[r2SCAN] Y2FeSn6 [#65]: largest local spin moment inside an integration sphere = 2.50 μ_B
[r²SCAN+rVV10] La2PtTe [#160]: real part of the relative permittivity at 633 nm = 3.1, imaginary dielectric function ε2(633 nm) = 3.9
[r2SCAN] AgAu3Zn6 [#11]: mean Bader atomic volume of silver = 17.1 Å3, mean Bader atomic volume of gold = 20.3 Å3, mean Bader atomic volume of zinc = 12.6 Å3
[r2SCAN] LuMg2Cr3S8 [#166]: centre of gravity of the occupied S 3p states with respect to the top of the valence band = -2.45 eV